Simulation summary

Task: estimate the DFT (r2SCAN) result for an ordered alloy with B on 1 of 8 In sites in InP (F-43m, #216) (electrically neutral F-43m cell of In7BP8, shear loading along [11-2] on (111), fully relaxed apart from the imposed shear).
Answer: strain energy (at 21% shear strain) 74.6 meV/atom, strain energy (at 24.5% shear strain) 96.4 meV/atom, strain energy (at 28% shear strain) 119.5 meV/atom and strain energy (at 29.8% shear strain) 131.2 meV/atom

Task: estimate the DFT (r2SCAN) result for ScN (Fm-3m, #225) (under (001)[110] shear, all other stress components relaxed).
Answer: strain energy (at 1.4% shear strain) 1.2 meV/atom, strain energy (at 3.5% shear strain) 7.8 meV/atom, strain energy (at 7% shear strain) 31.0 meV/atom, strain energy (at 10.5% shear strain) 68.9 meV/atom, strain energy (at 14% shear strain) 120.4 meV/atom and strain energy (at 17.5% shear strain) 183.1 meV/atom

Task: estimate the r²SCAN+rVV10 result for HfS2 (P-3m1, #164) (1T, uniaxial stress, tensile along [10-10], other stress components fully relaxed) (remark: past the first instability in r2SCAN+rVV10).
Answer: strain energy (at 15% tensile strain) 181.9 meV/atom, strain energy (at 17.5% tensile strain) 235.8 meV/atom, strain energy (at 20% tensile strain) 292.3 meV/atom, strain energy (at 22.5% tensile strain) 349.8 meV/atom, strain energy (at 25% tensile strain) 406.9 meV/atom and strain energy (at 27.5% tensile strain) 462.3 meV/atom

Q: What does DFT (r2SCAN) give for Ti2AlN (P63/mmc) (MAX-phase structure, in shear on (0001) along [1-100], other stresses relaxed)?
A: The strain energy (at 1.4% shear strain) is 1.1 meV/atom, the strain energy (at 3.5% shear strain) is 6.9 meV/atom, the strain energy (at 7% shear strain) is 26.8 meV/atom, the strain energy (at 10.5% shear strain) is 57.4 meV/atom, the strain energy (at 12.2% shear strain) is 75.2 meV/atom and the strain energy (at 12.7% shear strain) is 80.1 meV/atom.